Computed values

| crystal | system | theory | remark | O 1s BE shift (initial state only) vs. mean O BE of the defect-free film [eV] | initial-state O 1s core-level binding energy shift relative to the same atom in the defect-free structure [eV] |
|---|---|---|---|---|---|
| low-density non-crystalline InGaZnO$_{4}$ (mass density 5.24 g/cm³) | O atom (bonded to 1 Ga and 3 Zn; to 1 Ga and 2 Zn without the defect; 2.58 Å from the defect) at interstitial H (charge -1; as H on metal; nearest metals Zn at 1.6 Å, Zn at 1.7 Å, Ga at 2.7 Å, Zn at 3.1 Å and In at 3.1 Å) | r2SCAN | not checked against measurements; a learned potential made the glass; usually not the lowest form at this charge; without the cell's charged background, about 0.2 eV higher per unit of positive charge; with the core hole its sign may differ | 0.12 | 0.20 |